Simulation summary

PBEsol gives Cs4Rb4ZnHgBi4 (C2/m) a formation enthalpy of -0.38 eV atom⁻¹.

PBEsol gives CrRu3 (Pmmn) a formation enthalpy of 0.01 eV atom⁻¹.

r²SCAN gives Pb6STe5 (C2/m) a formation enthalpy of -0.52 eV atom⁻¹.

PET-MAD-S 1.6 (machine-learned potential) gives Ru7Ir3 (P-6m2) a formation enthalpy of -0.01 eV atom⁻¹.

PBEsol predicts that FeCuO (P4/nmm) (remark: not the ground state) has a formation enthalpy of -0.45 eV atom⁻¹.

PET-OMat-S+D3(BJ) (machine-learned potential) gives Ga2Ge2TeS (P2/m) a formation enthalpy of -0.33 eV atom⁻¹.

PET-OMat-S (machine-learned potential) predicts that SnSi3C (R3m) has a formation enthalpy of 0.45 eV atom⁻¹.

SOGGA gives CsThS2F (P2_1/m) a formation enthalpy of -2.31 eV atom⁻¹.

PET-OMat-S (machine-learned potential) predicts that Ti3Ir2Pd (P4/mmm) has a formation enthalpy of -0.76 eV atom⁻¹.

PBEsol gives Sc2Ni2Zn (Immm) a formation enthalpy of -0.51 eV atom⁻¹.

SG4 gives Sr2Ca6Ir (Fm-3m) (remark: doubtful: it includes the strain energy of another functional's geometry) a formation enthalpy of -0.09 eV atom⁻¹.

optPBE-vdW predicts that Y4AlSe2 (Cmcm) (remark: doubtful: it includes the strain energy of another functional's geometry) has a formation enthalpy of -1.17 eV atom⁻¹.